First-principles data

TiMo2Ge6 (C222), neutral Ti-on-Ge antisite (next to 5 Ge, 2 Mo and 3 Ti), 36-atom cell, from the pure elements by DFT (PBEsol) -> ΔE_f -0.03 eV
SiS, neutral vacant S site in a sheet, 48-atom supercell, Si-rich conditions by SOGGA (remark: doubtful: it includes the strain energy of another functional's geometry) -> ΔE_f 1.31 eV
orthorhombic SnGe5 (Pmm2), neutral vacant Sn site, 24-atom supercell, Sn-rich conditions by PET-OMat-S (machine-learned potential) -> ΔE_f 2.20 eV
hexagonal TaCo (P63/mmc), neutral Ta-on-Co antisite defect, 36-atom supercell, Co-rich conditions by r²SCAN+rVV10 (remark: doubtful: it includes the strain energy of another functional's geometry) -> ΔE_f 0.91 eV
cubic WZn6 (Fm-3m), neutral vacant W site, 28-atom supercell, Zn-rich conditions by PET-OMat-S (machine-learned potential) -> ΔE_f 2.19 eV
tetragonal CeNi2P2 (I4/mmm), neutral vacant Ce site, supercell size: 25 atoms, reference: pure elements by hybrid DFT (HSE06) (remark: doubtful: it includes the strain energy of another functional's geometry) -> ΔE_f 4.58 eV
GaB2As2Sb (Cm), neutral As vacancy, 30-atom cell, from the pure elements by DFT (PBEsol) (remark: doubtful: a label or description may not fit the structure that was computed) -> ΔE_f -0.01 eV
tetragonal NiAgIn4 (P4/mmm), neutral vacant Ag site, supercell size: 24 atoms, reference: pure elements by hybrid DFT (HSE06) (remark: doubtful: it includes the strain energy of another functional's geometry) -> ΔE_f 0.54 eV
tetragonal Ti5In2Sn (I4/mmm), neutral vacant Sn site, supercell size: 40 atoms, reference: pure elements by r²SCAN+rVV10 -> ΔE_f 4.87 eV
hexagonal Sr2Zn2Sb2O (P63/mmc), neutral Sr interstitial, supercell size: 42 atoms, reference: pure elements by DFT (PBEsol) (remark: doubtful) -> ΔE_f 1.61 eV
tetragonal VMo2 (I4/mmm), neutral C at an interstitial site, 27-atom supercell, Mo-rich conditions by DFT (r2SCAN) (remark: doubtful) -> ΔE_f 0.16 eV
Zr2S (P63/mmc), neutral Kr interstitial, 24-atom cell, S-rich by r²SCAN+SOC (remark: doubtful: it includes the strain energy of another functional's geometry) -> ΔE_f 7.72 eV
trigonal PdAu3Ag5Sn3 (P3m1), neutral vacant Ag site (site 3 of 5), supercell size: 48 atoms, reference: pure elements by WC (remark: doubtful: it includes the strain energy of another functional's geometry) -> ΔE_f 1.42 eV
cubic CsCdCl3 (Pm-3m), neutral vacant Cd site, supercell size: 40 atoms, reference: pure elements by optB88-vdW -> ΔE_f 4.77 eV
monoclinic K2ThAu2Te4 (C2/m), neutral Au-on-Th antisite defect, supercell size: 36 atoms, reference: pure elements by DFT (PBEsol) -> ΔE_f 5.42 eV
Ca2Pt4AgGa3 (P-4m2), neutral Ga vacancy (8-fold site), 30-atom cell, from the pure elements by MS-B86bl (remark: doubtful: it includes the strain energy of another functional's geometry) -> ΔE_f 1.81 eV